* AlN(0001), with three F for every four top Al atoms, In atom (bonded to 2 C, and to F of the surface) of intact adsorbed InMe3, coverage 1.00 per nm²: PBEsol ΔSCF on r2SCAN+rVV10 geometries (remark: not checked against measurements; the slab has an unscreened polarization field; partly dissociated, with a bond stretched by over 18%; at best metastable, as a reacted form is lower; a bond of the surface opens) core-level In 3d5/2 binding-energy shift (relative to In bonded to 3 C in gaseous InMe3) 1.61 eV
* fluorinated bixbyite In2O3(111), with 3.4 bridging F per nm², surface In atom (bonded to 5 O, and to O of the adsorbate; 1.5 Å below the adsorbate-free surface's top heavy atom) beside reacted acetylacetone (enol) (split into C5H7O2 (on In) and H (on O)), coverage 0.56 per nm²: PBEsol ΔSCF on r2SCAN+rVV10 geometries (remark: its lab check passed, but had no case like this; other products may be lower) core-level In 3d5/2 binding-energy shift (relative to the substrate's own line) 0.56 eV
* GaAs(110) with one OH adsorbed at each top-layer Ga site and one H at each top-layer As site, In atom (in C2H6In; bonded to 2 C, and to 2 O of the surface) of the adsorbed product of the step O-H* + InMe3 → O-InMe2* + CH4, adsorbed at an areal density of 0.74/nm²: PBEsol ΔSCF on r2SCAN+rVV10 geometries (remark: not checked against measurements; the surface is metastable, as it has a lower form; the product may have lower forms) core-level In 3d5/2 binding-energy shift (relative to In bonded to 3 C in gaseous InMe3) -1.70 eV
* Ru(0001)-(1×1)-H with H in all fcc hollows, In atom (bonded to 3 Cl, and to Ru of the surface) of intact adsorbed InCl3, adsorbed at an areal density of 0.99/nm²: PBEsol ΔSCF on r2SCAN+rVV10 geometries (remark: not checked against measurements) core-level In 3d5/2 binding-energy shift (relative to In bonded to 3 Cl in gaseous InCl3, after adding the adsorbate-free surface's work function) -4.10 eV
* clean Cu(100) surface, In atom (in CH3In; bonded to C, and to 4 Cu of the surface) of reacted InMe3 (split into CH3In (on Cu) and 2 × CH3 (on Cu)), adsorbed at an areal density of 0.99/nm²: RPBE ΔSCF on r2SCAN+rVV10 geometries (remark: not checked against measurements; other products may be lower) core-level In 3d5/2 binding-energy shift (relative to In bonded to 3 C in gaseous InMe3, after adding the adsorbate-free surface's work function) -1.86 eV
* α-cristobalite SiO2(101) with 4.9 single silanols per nm², In atom (in CH2In; bonded to C, and to 2 O of the surface) of the adsorbed product of the step O-InMe2* → O-In(CH2)* + CH4 (earlier: InMe3 binds at O-H and loses Me as CH4), coverage 0.61 per nm²: HSE06 ΔSCF on r2SCAN+rVV10 geometries (remark: not checked against measurements; the product may have lower forms) core-level In 3d5/2 binding-energy shift (relative to In bonded to 3 C in gaseous InMe3) 0.49 eV
* clean CoSi2(111) surface with Si–Co–Si trilayer termination, In atom (in CH3In; bonded to C, and to 3 Si and 3 Co of the surface) of reacted InMe3 (split into CH3In (on Co and Si), CH3 (on Co and Si) and CH3 (on Si)), adsorbed at an areal density of 0.91/nm²: r2SCAN ΔSCF on r2SCAN+rVV10 geometries (remark: not checked against measurements; other products may be lower) core-level In 3d5/2 binding-energy shift (relative to In bonded to 3 C in gaseous InMe3, after adding the adsorbate-free surface's work function) -1.28 eV, initial-state part of the In 3d5/2 shift (relative to In bonded to 3 C in gaseous InMe3, after adding the adsorbate-free surface's work function) 1.70 eV, final-state (screening) part of the In 3d5/2 shift (relative to In bonded to 3 C in gaseous InMe3, after adding the adsorbate-free surface's work function) -2.98 eV
* hydroxylated rutile SnO2(110) (OH_t 4.7 nm⁻², OH_br 4.7 nm⁻²), In atom (in C2H6In; bonded to 2 C, and to 2 O of the surface) of the adsorbed product of the step O-H* + InMe3 → O-InMe2* + CH4, adsorbed at an areal density of 0.78/nm²: PBEsol ΔSCF on r2SCAN+rVV10 geometries (remark: not checked against measurements; the product may have lower forms) core-level In 3d5/2 binding-energy shift (relative to In bonded to 3 C in gaseous InMe3) -0.75 eV